MnZr₂Al in Fm3̄m, cubic by DFT (LDA) => density of states within about 0.2 eV of the Fermi energy 0.519 states/eV per atom, average Fermi velocity 2.571 10⁵ m/s, largest single-site spin moment (m_max) 0.000 μB
CoCuIn2 in P4/mmm by DFT (LDA) (remark: not the ground state) => density of states within about 0.2 eV of the Fermi energy 0.505 states/eV per atom, average Fermi velocity 4.948 10⁵ m/s, spin polarisation near the Fermi level -20.04 %, largest single-site spin moment (m_max) 0.538 μB